Calculated properties

non-crystalline Si₀.₂₈₉B₀.₃₅₅N₀.₃₅₅:H (24 at.% H, 2.616 g/cm3) by r2SCAN+rVV10 (remark: a learned potential made the glass; the glass is under strong stress) -> P 10.6 GPa
a-MgZn (atomic ratio Mg:Zn = 70:30) by r²SCAN (remark: a learned potential made the glass; some cells are partly ordered) -> Kubo–Greenwood electrical resistivity at 300 K 49.2 uOhm cm
amorphous Ta58Bi25Zn9Ti8 oxide by r2SCAN+rVV10 (remark: a learned potential made the glass; this method failed its lab check; its conductivities tend to be low) -> vibrational thermal conductivity at 100 K in the Allen–Feldman model 0.314 W/m·K, vibrational thermal conductivity at 150 K in the Allen–Feldman model 0.424 W/m·K, vibrational thermal conductivity at 200 K in the Allen–Feldman model 0.506 W/m·K, vibrational thermal conductivity at 250 K in the Allen–Feldman model 0.566 W/m·K, vibrational thermal conductivity at 400 K in the Allen–Feldman model 0.668 W/m·K, vibrational thermal conductivity at 500 K in the Allen–Feldman model 0.701 W/m·K
amorphous Zn63Sn29Al8 oxide by r2SCAN with HSE06's shift (remark: a learned potential made the glass) -> index of refraction at 633 nm 2.020
non-crystalline Al-Y-Si-B-O-N (cation ratio Al:Y:Si:B = 47:26:14:13, N/(N+O) = 0.32) by r2SCAN+rVV10 (remark: a learned potential made the glass) -> v_L 6.68 km/s, transverse acoustic velocity 3.66 km/s
non-crystalline SiTiLiOx (Si:Ti:Li = 67:20:13) by r2SCAN+rVV10 (remark: a learned potential made the glass; this method failed its lab check; its conductivities tend to be low) -> vibrational thermal conductivity at 600 K in the Allen–Feldman model 1.08 W/m·K
a-Ni–Nb–Mo (60 at.% Ni, 31 at.% Nb and 9 at.% Mo) by r²SCAN (remark: a learned potential made the glass; this method failed its lab check) -> total thermal conductivity (T = 100 K) 2.29 W/m·K, total thermal conductivity (T = 150 K) 3.27 W/m·K, total thermal conductivity (T = 200 K) 4.19 W/m·K, total thermal conductivity (T = 250 K) 5.09 W/m·K, total thermal conductivity (T = 400 K) 7.77 W/m·K, total thermal conductivity (T = 500 K) 9.56 W/m·K
non-crystalline Ag–Ge–Sb–Te (13 at.% Ag, 19 at.% Ge, 38 at.% Sb and 30 at.% Te) by r2SCAN+rVV10 (remark: a learned potential made the glass) -> constant-volume specific heat (harmonic approximation, 100 K) 0.181 J g⁻¹ K⁻¹, constant-volume specific heat (harmonic approximation, 150 K) 0.201 J g⁻¹ K⁻¹, constant-volume specific heat (harmonic approximation, 200 K) 0.210 J g⁻¹ K⁻¹, constant-volume specific heat (harmonic approximation, 250 K) 0.214 J g⁻¹ K⁻¹, constant-volume specific heat (harmonic approximation, 300 K) 0.216 J g⁻¹ K⁻¹, constant-volume specific heat (harmonic approximation, 400 K) 0.219 J g⁻¹ K⁻¹
amorphous Al95Sr5 oxide by r2SCAN+rVV10 (remark: a learned potential made the glass) -> density 3.324 g/cc, elastic modulus (E) 162.265 GPa, avg. CN of cations 4.812, bond length (mean) 1.880 Å, formation energy E_f -3.236 eV/atom
non-crystalline HfAlZrBaOx (Hf:Al:Zr:Ba = 60:16:16:8) by r2SCAN+rVV10 (remark: a learned potential made the glass; this method failed its lab check; its conductivities tend to be low) -> κ_AF at 300 K 0.773 W/m·K, thermal diffusivity α at 300 K 0.322 mm²/s
non-crystalline TiBiOx (Ti:Bi = 62:38) by r2SCAN+rVV10 (remark: a learned potential made the glass; this method failed its lab check; its conductivities tend to be low) -> κ_AF at 300 K 0.808 W/m·K, thermal diffusivity α at 300 K 0.339 mm²/s
a-Co–Fe–B (45 at.% Co, 29 at.% Fe and 26 at.% B) by r²SCAN (remark: a learned potential made the glass; this method failed its lab check) -> lattice thermal conductivity κ_L at 300 K 0.91 W/m·K